{"compound": "ordered Mg₀.₅Hg₀.₅Se", "space_group": "C2/m", "method": "DFT-PBEsol", "remark": "without LO-TO splitting", "highest optical phonon frequency at Γ [1/cm]": 254}
{"compound": "GaSc₄PS₂", "space_group": "P2/m", "method": "DFT-HSE06", "formation energy from the elements [eV/atom]": -1.6}
{"compound": "Cd₂BaSb", "space_group": "P4mm", "system": "on the lattice of BaIn2Sb", "method": "r2SCAN+D3(BJ)", "density of states N(E) averaged over approximately EF ± 0.2 eV [states/eV per atom]": 0.471, "mean magnitude of the group velocity on the Fermi surface [10⁵ m/s]": 4.581}
{"compound": "rhombohedral Al4C3", "space_group": "R-3m", "system": "+5.4% shear strain between [0001] and [11-20]", "method": "DFT-PBEsol", "minimum optical phonon frequency ω_min at the Γ point (imaginary modes negative) [1/cm]": 159.3, "mean electronic dielectric constant ε∞": 8.168, "n∞ (orientational average)": 2.858, "measured": "unstrained Al4C3 (hexagonal, R-3m): refractive index = 2.7 (at 589 nm)"}
{"compound": "ordered In₀.₆Ga₀.₄P₀.₆Sb₀.₄", "space_group": "R3m", "system": "+2% uniaxial strain along [1-100]", "method": "DFT-HSE06", "ΔE vs. the undeformed cell [meV atom⁻¹]": 2.192, "axial stress under uniaxial loading (tensile positive) [GPa]": 1.353}
{"compound": "Al₃PdSr", "space_group": "I4mm", "system": "+2.25% shear strain between [001] and [110]", "method": "LAK", "density of states N(E) averaged over approximately EF ± 0.2 eV [states/eV per atom]": 0.406}
{"compound": "GaLuZnSe₂STe", "space_group": "P1", "method": "HISS", "calculated energy band gap [eV]": 3.3}
{"compound": "TiHfN₂S", "space_group": "I4mm", "system": "+1% biaxial strain in the (001) plane, other dimensions held", "method": "DFT-PBEsol", "minimum optical phonon frequency ω_min at the Γ point (imaginary modes negative) [1/cm]": 70.93}
{"compound": "Cd2In3GaO8", "space_group": "R-3m", "method": "EV93", "calculated min. direct gap [eV]": 1.565}
{"compound": "AlGa₂YN₄", "space_group": "I4̄", "method": "PET-MAD-S 1.6+D3(BJ) (machine-learned potential)", "formation energy from the elements [eV/atom]": -1.1}
{"compound": "GaNaGeO₄", "space_group": "I4̄", "method": "DFT-HSE06", "remark": "doubtful: it includes the strain energy of another functional's geometry", "formation energy from the elements [eV/atom]": -1.9}
{"compound": "AlInMgO₄", "space_group": "R3m", "system": "+3% uniaxial strain along [0001]", "method": "PBEsol0", "calculated min. direct gap [eV]": 5.038}
{"compound": "MnCr₂Ta", "space_group": "F4̄3m", "system": "-1.2% biaxial strain in the (111) plane", "method": "DFT-PBEsol", "average volume per atom [Å^3/atom]": 12}
{"compound": "GaInCdSe₂Te₂", "space_group": "C2", "method": "MACE-MPA-0 (machine-learned potential)", "average volume per atom [Å^3/atom]": 33}
{"compound": "B2 NiMn", "space_group": "Pm-3m", "method": "AM05", "remark": "without LO-TO splitting", "highest optical phonon frequency at Γ [1/cm]": 259}
{"compound": "Nb3AsP2", "space_group": "P-6m2", "method": "PET-OMat-S (machine-learned potential)", "average volume per atom [Å^3/atom]": 17}